With r2SCAN+D3(BJ)-ATM, we obtain for the (010) facet of MgCdSeTe in Cc (4.4 Å film) an ionization potential (IP) of 6.1 eV.